When tetragonal ZrTiSi (P4/nmm) is calculated with WC (remark: doubtful: it includes the strain energy of another functional's geometry), the energy relative to the P-62m structure is 19.69 meV/atom.
When tetragonal Ti₃RuCN₃ (P4mm) is calculated with HISS, the volume is 9.5 Å³ per atom.
When orthorhombic Ca₂PF (Pmmn) is calculated with MS1, the calculated band gap is 1.65 eV.
When monoclinic GaAl₃P₃As (Pm) is calculated with HSE06 hybrid DFT, the highest zone-centre vibration of the computed cell is 437.7 cm⁻¹.
When SrSn3Se4 (Pm-3m) is calculated with DFT-LDA, the bulk modulus is 59 GPa.
When monoclinic In₂Ti₂O₇ (C2/m) (-2% biaxial strain in the (001) plane) is calculated with HSE06 hybrid DFT, the lattice constant a is 6.337 Å, the lattice constant b is 8.891 Å, the lattice constant c is 5.301 Å, the density is 4.935 g/cm³, the mean distance to the nearest neighbour is 1.870 Å and the shortest distance from O to its first shell of neighbours is 1.777 Å.
When B5P2AsBiSb (P1) is calculated with optB86b-vdW, the energy of mixing from B5P2AsSb2 and B5P2AsBi2 in the C2 structure is 0.825 meV/atom.
We ran DFT-LDA on Sc4Sb3S (Cmmm) and found that its density of states within about 0.2 eV of the Fermi level is 0.338 states/eV per atom.
We ran HISS on monoclinic Cu₂SnS₃ (Cc) (+1% uniaxial strain along [001]) and found that its calculated smallest direct gap is 1.395 eV, its energy relative to the unstrained cell is 0.533 meV/atom and its uniaxial stress, positive in tension is 0.862 GPa.
We ran HSE06 hybrid DFT on rhombohedral SnHg₂ZnTe₄ (R3m) and found that its calculated smallest direct gap is 0.963 eV and its hole mass (harmonic mean over directions) is 0.407 m_e.
When monoclinic Rb₂TlInBr₄ (P2/m) (on the lattice of K2TlInBr4) is calculated with r2SCAN meta-GGA, the mean distance to the nearest neighbour is 3.304 Å and the mean distance from the Rb site to its 6 nearest neighbours is 3.354 Å.
When tetragonal Zr₈Pt₂AgAu (I4/mmm) (-0.8% biaxial strain in the (100) plane) is calculated with GGA-PBEsol, the lowest optical phonon at the zone centre (negative if imaginary) is 39.55 cm⁻¹.
When trigonal Ga₃BN₃As (P3m1) is calculated with MACE-MPA-0 (machine-learned potential), the lowest optical phonon at the zone centre (negative if imaginary) is 48.28 cm⁻¹.
We ran r2SCAN meta-GGA on orthorhombic Hf₃ScN (Cmcm) and found that its volume is 18.5 Å³ per atom.
When orthorhombic MgPt₂In (Pmm2) is calculated with PET-OMat-S (machine-learned potential) (remark: without LO-TO splitting), the highest zone-center phonon is 234 cm⁻¹.
When tetragonal Co₂NiAl (P4/mmm) (-3% uniaxial strain along [110], other dimensions held) is calculated with GGA-PBEsol, the lowest optical phonon at the zone centre (negative if imaginary) is 198.4 cm⁻¹.
When monoclinic SrH₂PbO₂BrCl (Cm) (+3% uniaxial strain along [100], other dimensions held) is calculated with r2SCAN meta-GGA (remark: without LO-TO splitting), the highest zone-center phonon is 3762 cm⁻¹.
When hexagonal Zr₃PtNi₂Zn₃ (P-62m) is calculated with r2SCAN meta-GGA, the bulk modulus is 149 GPa.
When tetragonal Fr₂CuCl₅ (P4/mmm) is calculated with GGA-PBEsol, the lowest optical phonon at the zone centre (negative if imaginary) is 39.55 cm⁻¹.
We ran GGA-PBEsol on tetragonal PdS (P4₂/mmc) and found that its bulk modulus is 116 GPa.
When orthorhombic ZrSiSb₂ (Amm2) is calculated with PET-OMat-S (machine-learned potential), the volume is 22.5 Å³ per atom.
We ran vdW-DF on tetragonal Hg₂Zn₂SeTe₃ (P-4m2) and found that its volume is 33.6 Å³ per atom.
We ran MS-B86bl on BaPb2Te3 (P-3m1) and found that its volume is 38.0 Å³ per atom.
We ran HSE06+D3 on monoclinic BiSBr (P2₁/m) (+1.6% biaxial strain in the (100) plane) and found that its calculated band gap is 2.19 eV. In the lab, unstrained BiSBr (SbSI type, Pnma) shows a band gap of 1.88 eV.